Calculated properties

Q: What does transition-state theory on rev-vdW-DF2//r2SCAN+rVV10 give for the reaction O-SiH2(NEt2)* + O3 → O-SiH(NEt2)(OOOH)* (oxidant's insertion; following O-H* + SiH2(NEt2)2 → O-SiH2(NEt2)* + HNEt2; the grafted Si is bonded to one O of the surface) on α-cristobalite SiO₂(101) terminated by 4.9 non-geminal single silanol groups per nm² (1.63 nm² surface cell) (remark: not checked against measurements; a lower path may exist; one determinant describes ozone poorly)?
A: The log10 of the rate of crossing the barrier in s⁻¹ (from the gas at 1 Torr, per free site, 100 °C) is 3.0, the log10 of the rate of crossing the barrier in s⁻¹ (from the gas at 1 Torr, per free site, 200 °C) is 2.8, the log10 of the rate of crossing the barrier in s⁻¹ (from the gas at 1 Torr, per free site, 300 °C) is 2.7, the log10 of the rate of crossing the barrier in s⁻¹ (from the gas at 1 Torr, per free site, 400 °C) is 2.7, the log10 of the rate constant of crossing the barrier in s⁻¹ (from the adsorbed state, 100 °C) is 8.4 and the log10 of the rate constant of crossing the barrier in s⁻¹ (from the adsorbed state, 200 °C) is 9.5.

Q: What does transition-state theory on rev-vdW-DF2//r2SCAN+rVV10 give for the reaction H2(g) + F* → H* + HF(g) (exchange with a surface group; the two bonds swap partners) at a surface Ge atom on F-covered Ge(001)-2×1 (2.56 nm² surface cell) (remark: not checked against measurements)?
A: The log10 of the rate of crossing the barrier in s⁻¹ (from the gas at 1 Torr, per free site, 300 °C) is -7.9, the log10 of the rate of crossing the barrier in s⁻¹ (from the gas at 1 Torr, per free site, 400 °C) is -6.1 and the log10 of the rate of crossing the barrier in s⁻¹ (from the gas at 1 Torr, per free site, 500 °C) is -4.8.

Q: What does transition-state theory on HSE06-D3(BJ)//r2SCAN+rVV10 give for the etch step *Ga + *AsH2 + HCl(g) → *Ga-Cl + AsH3(g) (HCl turning AsH2 into AsH3, with its Cl going to Ga; once the site has reacted with 2 HCl) on bare (110) surface of In₀.₅Ga₀.₅As (1.46 nm² surface cell) (remark: not checked against measurements; a barrierless path may exist; a lower path may exist; the alloy is an ordered stand-in)?
A: The log10 of the rate of crossing the barrier in s⁻¹ (from the gas at 1 Torr, per free site, 250 °C) is 0.7, the log10 of the rate of crossing the barrier in s⁻¹ (from the gas at 1 Torr, per free site, 600 °C) is 1.8, the log10 of the rate constant of crossing the barrier in s⁻¹ (from the adsorbed state, 25 °C) is -1.3, the log10 of the rate constant of crossing the barrier in s⁻¹ (from the adsorbed state, 250 °C) is 5.0 and the log10 of the rate constant of crossing the barrier in s⁻¹ (from the adsorbed state, 600 °C) is 8.3.

Q: What does transition-state theory on r2SCAN+rVV10 give for the reaction PH3(g) + Cl* → PH2* + HCl(g) (exchange with a surface group; the molecule's H atom bonds to the surface group's Cl atom, and the rest of the molecule stays on the surface) at a surface Ga atom on (110) surface of GaP, otherwise clean (an adjacent phosphorus terminated by hydrogen, lateral cell area 1.25 nm²) (remark: not checked against measurements; the barrier may be largely the molecule's release from another site; the products lie above the transition state; the saddle may be that of another motion)?
A: The log10 of the rate of crossing the barrier in s⁻¹ (from the gas at 1 Torr, per free site, 400 °C) is -2.3, the log10 of the rate of crossing the barrier in s⁻¹ (from the gas at 1 Torr, per free site, 550 °C) is -1.3, the log10 of the rate of crossing the barrier in s⁻¹ (from the gas at 1 Torr, per free site, 700 °C) is -0.7, the log10 of the rate constant of crossing the barrier in s⁻¹ (from the adsorbed state, 400 °C) is 0.3, the log10 of the rate constant of crossing the barrier in s⁻¹ (from the adsorbed state, 550 °C) is 2.7 and the log10 of the rate constant of crossing the barrier in s⁻¹ (from the adsorbed state, 700 °C) is 4.3.

Task: estimate the transition-state theory on RPBE//r2SCAN+rVV10 result for the reaction Ga(CH3)3(g) + NH2* → NH(Ga(CH3)2)* + CH4(g) (exchange with a surface group; the two bonds swap partners) at a surface In atom on otherwise H-covered InN(0001) (H on three top atoms in four, a neighbouring In bears H, 1.30 nm² cell) (remark: not checked against measurements; other bonds change too; the surface rearranged as it relaxed).
Answer: log10 of the rate of crossing the barrier in s⁻¹ (from the gas at 1 Torr, per free site, 400 °C) -10.3, log10 of the rate of crossing the barrier in s⁻¹ (from the gas at 1 Torr, per free site, 550 °C) -8.4 and log10 of the rate of crossing the barrier in s⁻¹ (from the gas at 1 Torr, per free site, 700 °C) -7.0

Q: What does transition-state theory on HSE06-D3(BJ)//r2SCAN+rVV10 give for the reaction Si-H* + InMe3 → Si-InMe2* + CH4 (ligand exchange on a hydrogen-ended surface) on H-passivated Si(110) with a single H on every outermost Si atom (1.25 nm² supercell) (remark: not checked against measurements)?
A: The log10 of the rate of crossing the barrier in s⁻¹ (from the gas at 1 Torr, per free site, 100 °C) is -10.2, the log10 of the rate of crossing the barrier in s⁻¹ (from the gas at 1 Torr, per free site, 200 °C) is -8.0, the log10 of the rate of crossing the barrier in s⁻¹ (from the gas at 1 Torr, per free site, 300 °C) is -6.6, the log10 of the rate of crossing the barrier in s⁻¹ (from the gas at 1 Torr, per free site, 400 °C) is -5.5, the log10 of the rate constant of crossing the barrier in s⁻¹ (from the adsorbed state, 100 °C) is -4.5 and the log10 of the rate constant of crossing the barrier in s⁻¹ (from the adsorbed state, 200 °C) is -0.9.

Q: What does transition-state theory on RPBE//r2SCAN+rVV10 give for the etch step H(g) → H (on the site's neighbour Ge), with the surface's Si-Ge parted (the first reaction of H• near the Si-Ge back bond of (*Ge)2SiCl2; once the site has reacted with 1 Cl2) on Si0.5Ge0.5(100)-(2×1), with one Cl on each dimer atom (near the site: one Ge that starts bonded to Si at 2.37, Si at 2.39, Si at 2.42 and Ge at 2.47 Å, 1.22 nm² cell) (remark: r2SCAN+rVV10 missed its lab check on barriers; another bond may react more easily; includes the strain of a crowded layer; one random arrangement of the alloy; semilocal DFT tends to lower or remove radicals' barriers; the saddle may be that of another motion)?
A: The log10 of the rate of crossing the barrier in s⁻¹ (from the gas at 1 Torr, per free site, 25 °C) is 0.6, the log10 of the rate of crossing the barrier in s⁻¹ (from the gas at 1 Torr, per free site, 250 °C) is 2.6 and the log10 of the rate of crossing the barrier in s⁻¹ (from the gas at 1 Torr, per free site, 600 °C) is 3.7.

Task: estimate the transition-state theory on RPBE//r2SCAN+rVV10 result for the reaction GeH4(g) + H* → GeH3* + H2(g) (exchange with a surface group; the molecule's Ge atom gives one of its own H atoms to the leaving group, and takes the surface's) at a surface Sn atom next to Ge on H-covered Ge(001)-2×1 (2.56 nm² cell) (remark: not checked against measurements).
Answer: log10 of the rate of crossing the barrier in s⁻¹ (from the gas at 1 Torr, per free site, 300 °C) -14.3, log10 of the rate of crossing the barrier in s⁻¹ (from the gas at 1 Torr, per free site, 400 °C) -11.4 and log10 of the rate of crossing the barrier in s⁻¹ (from the gas at 1 Torr, per free site, 500 °C) -9.3

Task: estimate the transition-state theory on r2SCAN+rVV10 result for the reaction PH3(g) + Cl* → PH2* + HCl(g) (exchange with a surface group; the molecule's H atom bonds to the surface group's Cl atom, and the rest of the molecule stays on the surface) at a surface In atom at the trench's edge on otherwise bare β2(2×4)-reconstructed InAs(001) surface (co-adsorbed H on an adjacent As, slab supercell with 2.96 nm² surface area per side) (remark: not checked against measurements; the products lie above the transition state; the saddle may be that of another motion).
Answer: log10 of the rate of crossing the barrier in s⁻¹ (from the gas at 1 Torr, per free site, 400 °C) -1.1, log10 of the rate of crossing the barrier in s⁻¹ (from the gas at 1 Torr, per free site, 550 °C) -0.3, log10 of the rate of crossing the barrier in s⁻¹ (from the gas at 1 Torr, per free site, 700 °C) 0.3, log10 of the rate constant of crossing the barrier in s⁻¹ (from the adsorbed state, 400 °C) 3.5, log10 of the rate constant of crossing the barrier in s⁻¹ (from the adsorbed state, 550 °C) 5.2 and log10 of the rate constant of crossing the barrier in s⁻¹ (from the adsorbed state, 700 °C) 6.5

Task: estimate the transition-state theory on RPBE//r2SCAN+rVV10 result for the etch step (*NH)2(*O)Si(OH) + H2O(g) → (*NH)2Si(OH)2 + *OH (H2O breaking the Si-O back bond) on amorphous Si₂N₂O with 1.7 × 10¹⁴ NH₂/cm², 3.4 × 10¹⁴ OH/cm² and 3.4 × 10¹⁴ NH/cm² (attack on the 1.66 Å bond of the Si with pre-reaction bonds to O (1.62, 1.66 Å) and N (1.70, 1.73 Å), in a cell of 1.18 nm²) (remark: r2SCAN+rVV10 missed its lab check on barriers; a lower path may exist; its edge-sharing tetrahedra may be unusually reactive; one patch of a glass that a learned potential made; one site of one small amorphous model; the surface is metastable, as it has a lower form).
Answer: log10 of the rate of crossing the barrier in s⁻¹ (from the gas at 1 Torr, per free site, 25 °C) -30.5, log10 of the rate of crossing the barrier in s⁻¹ (from the gas at 1 Torr, per free site, 250 °C) -16.4, log10 of the rate of crossing the barrier in s⁻¹ (from the gas at 1 Torr, per free site, 600 °C) -8.8, log10 of the rate constant of crossing the barrier in s⁻¹ (from the adsorbed state, 25 °C) -23.5 and log10 of the rate constant of crossing the barrier in s⁻¹ (from the adsorbed state, 250 °C) -8.0

Task: estimate the transition-state theory on ωB97M-V//r2SCAN+rVV10 result for the reaction H2(g) + CH3* → H* + CH4(g) (exchange with a surface group; the molecule's H atom bonds to the surface group's C atom, and the rest of the molecule stays on the surface) at a surface Ga atom on otherwise clean GaAs(111)A 2×2 surface (co-adsorbed H on an adjacent As, slab supercell with 1.66 nm² surface area per side) (remark: not checked against measurements).
Answer: log10 of the rate of crossing the barrier in s⁻¹ (from the gas at 1 Torr, per free site, 400 °C) -9.2, log10 of the rate of crossing the barrier in s⁻¹ (from the gas at 1 Torr, per free site, 550 °C) -7.0 and log10 of the rate of crossing the barrier in s⁻¹ (from the gas at 1 Torr, per free site, 700 °C) -5.4

Task: estimate the transition-state theory on r2SCAN+rVV10 result for the reaction O-H* + Si2Cl6 → O-Si(SiCl3)Cl2* + HCl (first ligand exchange; SiCl3 = trichlorosilyl) on amorphous InGaZnO₄ with an areal OH density of 6.9 groups/nm² (1.16 nm² surface cell) (remark: this method missed its lab check on barriers; a barrierless path may exist; a higher saddle may lie on the way; a lower path may exist; one patch of a glass that a learned potential made).
Answer: log10 of the rate of crossing the barrier in s⁻¹ (from the gas at 1 Torr, per free site, 200 °C) 4.3, log10 of the rate of crossing the barrier in s⁻¹ (from the gas at 1 Torr, per free site, 300 °C) 3.5 and log10 of the rate of crossing the barrier in s⁻¹ (from the gas at 1 Torr, per free site, 400 °C) 2.9

Task: estimate the transition-state theory on r2SCAN+rVV10 result for the etch step CH2F2(g) → CH2F (on 1 O) + F (on 2 Ga), with the surface's O-Ga formed (CH2F2 breaking its C-F bond) on bare β-Ga2O3(010) (1.37 nm² cell) (remark: not checked against measurements; the surface is metastable, as it has a lower form).
Answer: log10 of the rate of crossing the barrier in s⁻¹ (from the gas at 1 Torr, per free site, 250 °C) -2.4, log10 of the rate of crossing the barrier in s⁻¹ (from the gas at 1 Torr, per free site, 600 °C) -0.8, log10 of the rate constant of crossing the barrier in s⁻¹ (from the adsorbed state, 25 °C) -7.2, log10 of the rate constant of crossing the barrier in s⁻¹ (from the adsorbed state, 250 °C) 1.2 and log10 of the rate constant of crossing the barrier in s⁻¹ (from the adsorbed state, 600 °C) 5.7

Task: estimate the transition-state theory on HSE06-D3(BJ)//r2SCAN+rVV10 with a ωB97M-V cluster correction result for the reaction N-SiH(NH2)2* + NH3 → N-Si(NH2)3* + H2 (co-reactant's ligand exchange; following N-H* + SiH2Cl2 → N-SiH2Cl* + HCl and then N-SiH2Cl* + NH3 → N-SiH2(NH2)* + HCl and then N-SiH2(NH2)* + NH3 → N-SiH(NH2)2* + H2; the grafted Si is bonded to one NH of the surface) on β-Si₃N₄(0001) surface with 6.0 NH₂/nm² and 6.0 NH/nm² (1.50 nm² supercell) (remark: r2SCAN+rVV10 missed its lab check on barriers; a higher saddle may lie on the way).
Answer: log10 of the rate of crossing the barrier in s⁻¹ (from the gas at 1 Torr, per free site, 100 °C) -15.7, log10 of the rate of crossing the barrier in s⁻¹ (from the gas at 1 Torr, per free site, 200 °C) -12.0, log10 of the rate of crossing the barrier in s⁻¹ (from the gas at 1 Torr, per free site, 300 °C) -9.6, log10 of the rate of crossing the barrier in s⁻¹ (from the gas at 1 Torr, per free site, 400 °C) -7.8, log10 of the rate constant of crossing the barrier in s⁻¹ (from the adsorbed state, 100 °C) -10.3 and log10 of the rate constant of crossing the barrier in s⁻¹ (from the adsorbed state, 200 °C) -5.8

Q: What does transition-state theory on RPBE//r2SCAN+rVV10 give for the reaction N2H4 → NHNH2* + H* (dissociative adsorption) on adsorbate-free Cu(100) (1.01 nm² surface cell) (remark: r2SCAN+rVV10 missed its lab check on barriers)?
A: The log10 of the rate of crossing the barrier in s⁻¹ (from the gas at 1 Torr, per free site, 200 °C) is -7.8, the log10 of the rate of crossing the barrier in s⁻¹ (from the gas at 1 Torr, per free site, 300 °C) is -6.2, the log10 of the rate of crossing the barrier in s⁻¹ (from the gas at 1 Torr, per free site, 400 °C) is -5.1, the log10 of the rate constant of crossing the barrier in s⁻¹ (from the adsorbed state, 100 °C) is -0.3 and the log10 of the rate constant of crossing the barrier in s⁻¹ (from the adsorbed state, 200 °C) is 2.5.

Task: estimate the transition-state theory on rev-vdW-DF2//r2SCAN+rVV10 result for the reaction O-AlCl2* + H2O → O-AlCl(OH)* + HCl (co-reactant's ligand exchange; following O-H* + AlCl3 → O-AlCl2* + HCl; the grafted Al is bonded to one O and one OH of the surface) on OH-functionalized amorphous HfO₂ (6.7 groups/nm²) (1.19 nm² supercell) (remark: r2SCAN+rVV10 missed its lab check on barriers; a lower path may exist; one patch of a glass that a learned potential made; the barrier may be largely the molecule's release from another site; the products lie above the transition state).
Answer: log10 of the rate of crossing the barrier in s⁻¹ (from the gas at 1 Torr, per free site, 100 °C) -1.7, log10 of the rate of crossing the barrier in s⁻¹ (from the gas at 1 Torr, per free site, 200 °C) -0.9, log10 of the rate of crossing the barrier in s⁻¹ (from the gas at 1 Torr, per free site, 300 °C) -0.4, log10 of the rate of crossing the barrier in s⁻¹ (from the gas at 1 Torr, per free site, 400 °C) 0.1, log10 of the rate constant of crossing the barrier in s⁻¹ (from the adsorbed state, 100 °C) -0.9 and log10 of the rate constant of crossing the barrier in s⁻¹ (from the adsorbed state, 200 °C) 2.1

Task: estimate the transition-state theory on r2SCAN+rVV10 result for the reaction SiHMe3 → SiMe3* + H* (dissociative adsorption) on bare Al(111) (1.10 nm² cell) (remark: this method missed its lab check on barriers).
Answer: log10 of the rate of crossing the barrier in s⁻¹ (from the gas at 1 Torr, per free site, 100 °C) -3.6, log10 of the rate of crossing the barrier in s⁻¹ (from the gas at 1 Torr, per free site, 200 °C) -2.6, log10 of the rate of crossing the barrier in s⁻¹ (from the gas at 1 Torr, per free site, 300 °C) -1.8, log10 of the rate of crossing the barrier in s⁻¹ (from the gas at 1 Torr, per free site, 400 °C) -1.3, log10 of the rate constant of crossing the barrier in s⁻¹ (from the adsorbed state, 100 °C) 2.7 and log10 of the rate constant of crossing the barrier in s⁻¹ (from the adsorbed state, 200 °C) 4.7

Task: estimate the transition-state theory on RPBE//r2SCAN+rVV10 result for the ligand transfer F* + BBr3 → Br* + BFBr2, which hands Br to a top Al atom (originally bonded to 6 F) on 6-coordinate surface site on α-AlF₃(011̄2) (1.92 nm² surface cell) (remark: r2SCAN+rVV10 missed its lab check on barriers).
Answer: log10 of the rate of crossing the barrier in s⁻¹ (from the gas at 1 Torr, per free site, 150 °C) -8.2, log10 of the rate of crossing the barrier in s⁻¹ (from the gas at 1 Torr, per free site, 250 °C) -6.5 and log10 of the rate of crossing the barrier in s⁻¹ (from the gas at 1 Torr, per free site, 350 °C) -5.3

Q: What does transition-state theory on HSE06-D3(BJ)//r2SCAN+rVV10 give for the reaction NH3(g) + CH3* → NH2* + CH4(g) (exchange with a surface group; the molecule's H atom bonds to the surface group's C atom, and the rest of the molecule stays on the surface) at a surface Al atom next to Ga on otherwise hydrogen-covered GaN(0001) surface (θ(H) = 3/4, H adsorbed on a neighbouring Ga atom, in-plane cell area 1.05 nm²) (remark: not checked against measurements)?
A: The log10 of the rate of crossing the barrier in s⁻¹ (from the gas at 1 Torr, per free site, 1100 °C) is 4.6, the log10 of the rate constant of crossing the barrier in s⁻¹ (from the adsorbed state, 700 °C) is 6.9, the log10 of the rate constant of crossing the barrier in s⁻¹ (from the adsorbed state, 900 °C) is 7.9 and the log10 of the rate constant of crossing the barrier in s⁻¹ (from the adsorbed state, 1100 °C) is 8.7.

Q: What does transition-state theory on rev-vdW-DF2//r2SCAN+rVV10 give for the ligand transfer F* + SiBr4 → Br* + SiFBr3, which hands Br to a top Zn atom (originally bonded to 5 F) on ZnF2(110) (1.65 nm² cell) (remark: r2SCAN+rVV10 missed its lab check on barriers)?
A: The log10 of the rate of crossing the barrier in s⁻¹ (from the gas at 1 Torr, per free site, 150 °C) is 0.5, the log10 of the rate of crossing the barrier in s⁻¹ (from the gas at 1 Torr, per free site, 250 °C) is 0.4, the log10 of the rate of crossing the barrier in s⁻¹ (from the gas at 1 Torr, per free site, 350 °C) is 0.4, the log10 of the rate constant of crossing the barrier in s⁻¹ (from the adsorbed state, 150 °C) is 4.9, the log10 of the rate constant of crossing the barrier in s⁻¹ (from the adsorbed state, 250 °C) is 6.3 and the log10 of the rate constant of crossing the barrier in s⁻¹ (from the adsorbed state, 350 °C) is 7.2.

Task: estimate the transition-state theory on HSE06-D3(BJ)//r2SCAN+rVV10 result for the reaction H(g) + Cl* → HCl(g) (abstraction by a radical) at a surface Si atom on otherwise H-covered 4H-SiC(0001) (co-adsorbed H on an adjacent Si, slab supercell with 0.98 nm² surface area per side) (remark: r2SCAN+rVV10 missed its lab check on barriers).
Answer: log10 of the rate of crossing the barrier in s⁻¹ (from the gas at 1 Torr, per free site, 1100 °C) 3.4, log10 of the rate of crossing the barrier in s⁻¹ (from the gas at 1 Torr, per free site, 1350 °C) 3.7 and log10 of the rate of crossing the barrier in s⁻¹ (from the gas at 1 Torr, per free site, 1600 °C) 4.0

Task: estimate the transition-state theory on r2SCAN+rVV10 result for the ligand transfer F* + BCl3 → Cl* + BFCl2, which hands Cl to a top Sn atom (originally bonded to 6 F; already with 1 Cl in place of as many F) on SnF₄(001) (1.65 nm² surface cell) (remark: this method missed its lab check on barriers; the products lie above the transition state).
Answer: log10 of the rate of crossing the barrier in s⁻¹ (from the gas at 1 Torr, per free site, 150 °C) -6.2, log10 of the rate of crossing the barrier in s⁻¹ (from the gas at 1 Torr, per free site, 250 °C) -4.9, log10 of the rate of crossing the barrier in s⁻¹ (from the gas at 1 Torr, per free site, 350 °C) -4.0, log10 of the rate constant of crossing the barrier in s⁻¹ (from the adsorbed state, 150 °C) 1.6, log10 of the rate constant of crossing the barrier in s⁻¹ (from the adsorbed state, 250 °C) 3.4 and log10 of the rate constant of crossing the barrier in s⁻¹ (from the adsorbed state, 350 °C) 4.6

Task: estimate the transition-state theory on RPBE//r2SCAN+rVV10 result for the reaction AsH3(g) → AsH2* + H* (dissociative adsorption; AsH2 goes to the Ga atom and H to the P atom) at two bonded surface atoms (bare Ga and bare P) on GaAs(110) surface without adsorbates (1.35 nm² surface cell) (remark: r2SCAN+rVV10 missed its lab check on barriers; the saddle may be that of another motion).
Answer: log10 of the rate of crossing the barrier in s⁻¹ (from the gas at 1 Torr, per free site, 400 °C) -5.0, log10 of the rate of crossing the barrier in s⁻¹ (from the gas at 1 Torr, per free site, 550 °C) -3.7 and log10 of the rate of crossing the barrier in s⁻¹ (from the gas at 1 Torr, per free site, 700 °C) -2.8

Task: estimate the transition-state theory on HSE06-D3(BJ)//r2SCAN+rVV10 result for the ligand transfer F* + SiBr4 → Br* + SiFBr3, which hands Br to a top Al atom (originally bonded to 2 O and 2 F) on F-terminated α-Al₂O₃(0001) (10.2 F/nm²) (1.37 nm² surface cell) (remark: r2SCAN+rVV10 missed its lab check on barriers; the starting site has a lower form).
Answer: log10 of the rate of crossing the barrier in s⁻¹ (from the gas at 1 Torr, per free site, 150 °C) -1.2, log10 of the rate of crossing the barrier in s⁻¹ (from the gas at 1 Torr, per free site, 250 °C) -1.0, log10 of the rate of crossing the barrier in s⁻¹ (from the gas at 1 Torr, per free site, 350 °C) -0.8, log10 of the rate constant of crossing the barrier in s⁻¹ (from the adsorbed state, 150 °C) 5.7, log10 of the rate constant of crossing the barrier in s⁻¹ (from the adsorbed state, 250 °C) 6.9 and log10 of the rate constant of crossing the barrier in s⁻¹ (from the adsorbed state, 350 °C) 7.7

Q: What does transition-state theory on rev-vdW-DF2//r2SCAN+rVV10 give for the reaction C2H4(g) → C2H4* (addition to dangling bonds; one C atom bonds to each site) at the two atoms of one dimer (bare C and bare C) on otherwise H-saturated diamond(001)-2×1 slab (1.01 nm² surface cell) (remark: r2SCAN+rVV10 missed its lab check on barriers)?
A: The log10 of the rate of crossing the barrier in s⁻¹ (from the gas at 1 Torr, per free site, 700 °C) is -5.6, the log10 of the rate of crossing the barrier in s⁻¹ (from the gas at 1 Torr, per free site, 900 °C) is -4.3 and the log10 of the rate of crossing the barrier in s⁻¹ (from the gas at 1 Torr, per free site, 1100 °C) is -3.3.

Q: What does transition-state theory on r2SCAN+rVV10 give for the ligand transfer F* + SiCl4 → Cl* + SiFCl3, which hands Cl to the added Ga atom (originally bonded to 6 F) on GaF₃(011̄2) slab with one more GaF₃ unit (2.01 nm² surface cell) (remark: this method missed its lab check on barriers; the barrier may be largely the molecule's release from another site)?
A: The log10 of the rate of crossing the barrier in s⁻¹ (from the gas at 1 Torr, per free site, 150 °C) is -0.2, the log10 of the rate of crossing the barrier in s⁻¹ (from the gas at 1 Torr, per free site, 250 °C) is 0.1, the log10 of the rate of crossing the barrier in s⁻¹ (from the gas at 1 Torr, per free site, 350 °C) is 0.3, the log10 of the rate constant of crossing the barrier in s⁻¹ (from the adsorbed state, 150 °C) is 3.6, the log10 of the rate constant of crossing the barrier in s⁻¹ (from the adsorbed state, 250 °C) is 5.3 and the log10 of the rate constant of crossing the barrier in s⁻¹ (from the adsorbed state, 350 °C) is 6.5.

Task: estimate the transition-state theory on HSE06-D3(BJ)//r2SCAN+rVV10 result for the reaction Zn(C2H5)2(g) + H* → ZnC2H5* + C2H6(g) (exchange with a surface group; the molecule's C atom bonds to the surface group's H atom, and the rest of the molecule stays on the surface) at a surface N atom on H/GaN(0001̄) (three-quarters of the surface atoms H-terminated, A = 1.05 nm² per cell) (remark: not checked against measurements).
Answer: log10 of the rate of crossing the barrier in s⁻¹ (from the gas at 1 Torr, per free site, 700 °C) 1.6, log10 of the rate of crossing the barrier in s⁻¹ (from the gas at 1 Torr, per free site, 900 °C) 1.5, log10 of the rate of crossing the barrier in s⁻¹ (from the gas at 1 Torr, per free site, 1100 °C) 1.4, log10 of the rate constant of crossing the barrier in s⁻¹ (from the adsorbed state, 700 °C) 6.8, log10 of the rate constant of crossing the barrier in s⁻¹ (from the adsorbed state, 900 °C) 7.8 and log10 of the rate constant of crossing the barrier in s⁻¹ (from the adsorbed state, 1100 °C) 8.5

Task: estimate the transition-state theory on rev-vdW-DF2//r2SCAN+rVV10 result for the etch step *TiF + HCl(g) → *TiF-Cl + H (on 1 O), where Cl is shared with Ti (HCl splitting its H-Cl bond) on fluorinated anatase TiO₂(101) with 5.2 terminal and 5.2 bridging F per nm² (at a site with one Ti that starts bonded to O at 1.86, O at 1.93, O at 1.93, O at 1.96, O at 2.00 and F at 1.98 Å, 1.16 nm² cell) (remark: not checked against measurements; a lower path may exist).
Answer: log10 of the rate of crossing the barrier in s⁻¹ (from the gas at 1 Torr, per free site, 25 °C) -28.1, log10 of the rate of crossing the barrier in s⁻¹ (from the gas at 1 Torr, per free site, 250 °C) -15.1, log10 of the rate of crossing the barrier in s⁻¹ (from the gas at 1 Torr, per free site, 600 °C) -8.2, log10 of the rate constant of crossing the barrier in s⁻¹ (from the adsorbed state, 25 °C) -21.5 and log10 of the rate constant of crossing the barrier in s⁻¹ (from the adsorbed state, 250 °C) -7.6